β-Ga2O3, pair made of the oxygen vacancy and a nitrogen atom occupying an oxygen lattice site (VO–NO), -1 charge state, on two oxygen sites, the first with 3 gallium neighbors at 1.84–1.94 Å, the second with 4 at 1.87–2.07 Å by DFT-r2SCAN → Bader charge on a single O atom at 3.9 Å from the defect centre -1.31 e, Bader charge on a single O atom at 4.3 Å from the defect centre -1.30 e, Bader charge on a single O atom at 4.4 Å from the defect centre -1.30 e
Ru(0001), with a quarter layer of O in hcp hollows (2×2), O atom (bonded to H and C; donating an H bond to O) of intact adsorbed HCOOH, coverage 0.99 per nm² by r2SCAN on r2SCAN+rVV10 geometries → ground-state Bader charge of O -1.25 e, Bader charge of O with the core hole (hole charge included) -0.77 e, ΔN_Bader of the adsorbate (core-hole state minus ground state, overestimates charge transfer) 0.55
SiO2(101) (α-cristobalite, single SiOH: 4.9 nm⁻²), O atom (in Cl2MoO; bonded to Mo) of the adsorbed product of the step O-MoOCl3* + H → O-MoOCl2* + HCl (earlier: MoOCl4 binds at O-H and loses Cl as HCl), coverage = 0.61/nm2 by r2SCAN on r2SCAN+rVV10 geometries (remark: the product may have lower forms) → ground-state Bader charge of O -0.74 e, Bader charge of O with the core hole (hole charge included) -0.48 e, ΔN_Bader of the adsorbate (core-hole state minus ground state, overestimates charge transfer) 0.26
amorphous Al2O3 with 7.2 OH per nm², surface O atom (bonded to H and Al, and to Ti of the adsorbate; 0.7 Å below the adsorbate-free surface's top heavy atom) beside intact adsorbed TiBr4, coverage 0.90 per nm² by r2SCAN on r2SCAN+rVV10 geometries (remark: one small patch, and a learned potential made the glass; the surface is metastable, as it has a lower form; partly dissociated, with a bond stretched by over 18%; a bond of the surface opens) → ground-state Bader charge of O -1.42 e, Bader charge of O with the core hole (hole charge included) -0.90 e
monoclinic HfO2(-111) hydroxylated to 2.3 bridged and 2.3 terminal OH groups/nm², surface O atom (bonded to Hf, and to Si of the adsorbate; accepting an H bond from O; level with the adsorbate-free surface's top heavy atom) beside the adsorbed product of the step O-H* + SiMe3Cl → O-SiMe3* + HCl, coverage = 0.76/nm2 by r2SCAN on r2SCAN+rVV10 geometries (remark: the product may have lower forms) → ground-state Bader charge of O -1.49 e, Bader charge of O with the core hole (hole charge included) -0.87 e
dimerized Si(100) (2×1) fully covered by OH/H pairs, one per dimer, with the OH groups in line along one side of the row, surface O atom (bonded to Si, and to Mo of the adsorbate; level with the adsorbate-free surface's top heavy atom; one of 2 alike) beside the adsorbed product of the step O-H* + O-MoO2Cl* → (O)2MoO2* + HCl (earlier: MoO2Cl2 binds at O-H and loses Cl as HCl), coverage = 0.85/nm2 by r2SCAN on r2SCAN+rVV10 geometries (remark: the product may have lower forms) → ground-state Bader charge of O -1.34 e
InGaZnO4 [P2/m], Zn on Ga's site next to a vacancy of O, Ga and Zn ordered in rows, charge +1, on the O site with 2 Ga at 1.88 to 2.15 Å and 2 Zn at 1.97 Å by DFT-r2SCAN → Bader charge on a single O atom at 3.1 Å from the defect centre -1.29 e, Bader charge on a single O atom at 3.2 Å from the defect centre -1.29 e, Bader charge on a single Zn atom at 3.3 Å from the defect centre 1.34 e, Bader charge on a single Zn atom at 3.4 Å from the defect centre 1.34 e, O Bader charge (mean of 2 atoms, 3.4 Å from defect centre) -1.27 e, Zn Bader charge (mean of 2 atoms, 4.1 Å from defect centre) 1.32 e
anatase (TiO2), oxygen vacancy (VO), charge +2, atom: O with 3 Ti at 1.83 to 2.05 Å, 2.4 Å from the defect by DFT-r2SCAN → ground-state Bader charge of O -1.17 e, Δq_Bader(O) relative to the pristine bulk -0.01 e
orthorhombic Si2N2O [Cmc2_1], pair made of a hydrogen interstitial and a boron atom occupying a silicon lattice site (H_{i}–B_{Si}), charge 0, atom: O with 1 H at 0.96 Å and 1 Si at 1.64 Å, 1.0 Å from the defect by DFT-r2SCAN → ground-state Bader charge of O -1.46 e, Δq_Bader(O) relative to the pristine bulk 0.18 e
monoclinic HfO2(010) between TiN(001) electrodes with 3.7 more O per nm², O atom (bonded to 1 Mg at 1.96 Å and 2 Hf at 1.96 to 2.06 Å; bonded to the added Mg; 4.2 Å into the monoclinic HfO2(010) from the electrode's outer plane) at Mg on Hf's site (3.2 Å into the monoclinic HfO2(010) from the electrode's outer plane) in a stack by DFT-r2SCAN (remark: one small model of the interface) → ground-state Bader charge of O -1.36 e, increase in electron population on the core-hole atom from states within about 1 eV of the Fermi energy 0.00
monoclinic HfZrO4 [Pc], pair made of the zirconium vacancy and a fluorine atom occupying an oxygen lattice site (VZr–FO), polar orthorhombic phase, Hf and Zr in alternate (001) planes, charge -3, on the O site with 2 Zr at 2.04 to 2.16 Å and 1 Hf at 2.13 Å, atom: O with 2 Hf at 2.06 to 2.08 Å and 1 Zr at 2.12 Å, 2.3 Å from the defect by DFT-r2SCAN → ground-state Bader charge of O -1.26 e, Δq_Bader(O) relative to the pristine bulk 0.08 e
bixbyite In2O3 [Ia-3], nickel atom occupying an indium lattice site (NiIn), charge +1, on the In site with 6 O at 2.18 Å, atom: O with 1 Ni at 1.94 Å and 3 In at 2.21 to 2.27 Å, 1.9 Å from the defect by DFT-r2SCAN → ground-state Bader charge of O -1.13 e, Δq_Bader(O) relative to the pristine bulk 0.16 e